Computed values

According to r2SCAN+rVV10//rev-vdW-DF2, Rh(CH2CHCH2)2 adsorbed on Rh(111) precovered with 3.8 I per nm² (1.57 nm² cell) (remark: the same calculation in rev-vdW-DF2 missed its lab check on clean surfaces; the slab's lower magnetic state isn't used) has a formation energy (against Rh(s), CH4(g) and H2(g)) of 5.96 eV.

According to RPBE//rev-vdW-DF2, SiH2F on Co/Si-terminated CoSi2(110) (remark: the same calculation in rev-vdW-DF2 missed its lab check) has a formation energy (against HF(g), SiH4(g) and H2(g)) of -1.57 eV.

According to RPBE//rev-vdW-DF2, CHCHCC on the (100) surface of iridium (remark: the same calculation in rev-vdW-DF2 missed its lab check) has a formation energy (against CH4(g) and H2(g)) of 5.03 eV.

According to RPBE//rev-vdW-DF2, CH2OH on CH2CHCH2-precovered Ru(0001) (2.9 CH2CHCH2/nm²) (1.02 nm² cell) (remark: the same calculation in rev-vdW-DF2 missed its lab check on clean surfaces) has a formation energy (against CH4(g), H2O(g) and H2(g)) of 2.14 eV and a change in adsorption energy from the clean surface (positive if weaker) of 0.43 eV.